a-SiO₂ (4.1 OH/nm²), reaction [C5H9O2]* + HfCp(NMe2)3 → NMe2* + [C5H9O2]Hf(C5H5)(NMe2)2 (HfCp(NMe2)3 = (cyclopentadienyl)tris(dimethylamido)hafnium) at a full inhibitor layer of pivalic acid (bound by tBuCOOH + OH* → C5H9O2* + H2O; 2.8 per nm²), surface cell area 1.45 nm², p = 10 Pa; transition-state theory on optB88-vdW//r²SCAN+rVV10 (remark: not checked against measurements; a spectator ligand has slipped on or left its metal; one patch of a glass that a learned potential made; the slab has a lower form; with estimated vibrations); log10 of the rate constant of the reaction from the adsorbed state in s⁻¹ (250 °C) -14.0
amorphous HfO2 with 6.7 OH per nm², reaction [C4H9O3P]H* + MoO2Cl2 → [C4H9O3P]MoOCl2(OH)* at a full inhibitor layer of butylphosphonic acid (bound by BuPO3H2 + OH* → PC4H10O3* + H2O; 3.3 per nm²), less one molecule per cell,, 1.19 nm² cell, gas at 10 Pa; transition-state theory on optB88-vdW//r²SCAN+rVV10 (remark: not checked against measurements; one patch of a glass that a learned potential made; with estimated vibrations); log10 of the rate constant of the reaction from the adsorbed state in s⁻¹ (400 °C) 2.9
clean (0001) surface of ruthenium, reaction Ti(NMe2)4 → C8H23N4Ti* + H* (by C-H scission; Ti(NMe2)4 = tetrakis(dimethylamido)titanium) at a full inhibitor layer of acetylacetone (enol) (bound by Hacac → C5H7O2* + ½ H2; 2.5 per nm²), less one molecule per cell,, surface cell area 1.57 nm², p = 10 Pa; transition-state theory on rev-vdW-DF2//r²SCAN+rVV10 (remark: not checked against measurements; with estimated vibrations); log10 of the rate constant of the reaction from the adsorbed state in s⁻¹ (250 °C) 5.3
amorphous Si3N4 with 4.3 NH2 and 4.3 NH per nm², reaction Mo(CO)6 → Mo(CO)5* + CO at a full inhibitor layer of 1,2,4-triazole (bound by triazole + NH2* → C2H2N3* + NH3; 3.4 per nm²), less one molecule per cell,, 1.16 nm² cell, gas at 10 Pa; transition-state theory on ωB97M-V//r²SCAN+rVV10 (remark: not checked against measurements; its edge-sharing tetrahedra may be unusually reactive; one patch of a glass that a learned potential made; the slab has a lower form; with estimated vibrations); log10 of the rate constant of the reaction from the adsorbed state in s⁻¹ (250 °C) -2.8